Computed values

Within transition-state theory on ωB97M-V//r2SCAN+rVV10, the reaction O-H* + Ru(EtCp)(dmpd) → O-Ru(EtCp)* + Hdmpd (Ru(EtCp)(dmpd) = (2,4-dimethylpentadienyl)(ethylcyclopentadienyl)ruthenium) on OH-terminated amorphous SiO2 (4.1 OH nm⁻²) (1.45 nm² slab cell, gas phase at 10 Pa) (remark: r2SCAN+rVV10 missed its lab check on sticking probabilities; an approximate top, which may be no true saddle; one patch of a glass that a learned potential made; the product can fall back, so it assumes a further step that takes 1 s; the slab has a lower form) is found to have a log10 of the site-normalized net reaction rate in s⁻¹ at 150 °C, with competing channels neglected of -2.8, a log10 of the site-normalized net reaction rate in s⁻¹ at 250 °C, with competing channels neglected of -1.0, a log10 of the site-normalized net reaction rate in s⁻¹ at 350 °C, with competing channels neglected of 0.0 and a log10 of the site-normalized net reaction rate in s⁻¹ at 450 °C, with competing channels neglected of 0.6.